Calculated properties

At the r²SCAN level, Ni2CuAl5 (space group P2) (in the unit cell of Ni2AgAl5) shows an average nearest-neighbor distance of 2.561 Å and a mean bond length between the Cu site and its 12 nearest neighbours of 2.692 Å. At the r²SCAN level, Cu3AsTe4 (space group I-42m) (applied [110]–[001] shear of +1.5%) shows an average nearest-neighbor distance of 2.557 Å, a minimum first-shell distance around As of 2.686 Å and a longest As–neighbour distance in the first coordination sphere of 2.708 Å. At the GGA-PBEsol level, LaPd2Al2 (space group P4/nmm) (+1.5% (001) biaxial strain, out-of-plane dimension fixed) shows an average nearest-neighbor distance of 2.686 Å, a minimum first-shell distance around Al of 2.509 Å and a longest Al–neighbour distance in the first coordination sphere of 2.565 Å. According to r²SCAN, A15 Nb3Sn (space group Pm-3n) (+2.4% uniaxial strain along [001], other dimensions held) has an average nearest-neighbor distance of 2.710 Å, a minimum first-shell distance around Sn of 2.979 Å and a longest Sn–neighbour distance in the first coordination sphere of 3.005 Å. According to GGA-PBEsol, ScNb4Fe5 (space group P4/mmm) (+2.4% uniaxial strain along [100], other dimensions held) has an average nearest-neighbor distance of 2.624 Å, a minimum first-shell distance around Nb of 2.572 Å and a longest Nb–neighbour distance in the first coordination sphere of 2.649 Å. At the r²SCAN level, Sr3Ru2O7 (space group I4/mmm) (applied [110]–[001] shear of +1.8%) shows an average nearest-neighbor distance of 2.119 Å, a minimum first-shell distance around O of 1.969 Å and a longest O–neighbour distance in the first coordination sphere of 1.993 Å. At the r²SCAN level, Au3In (space group Pmmn) (applied [010]–[100] shear of +0.75%) shows an average nearest-neighbor distance of 2.908 Å, a minimum first-shell distance around In of 2.904 Å and a longest In–neighbour distance in the first coordination sphere of 3.036 Å. According to r2SCAN+D3(BJ), NbMoSe4 (space group P-3m1) ([11-20] axis strained by -3%, remaining dimensions unchanged) has an average nearest-neighbor distance of 2.544 Å, a minimum first-shell distance around Mo of 2.523 Å and a longest Mo–neighbour distance in the first coordination sphere of 2.545 Å.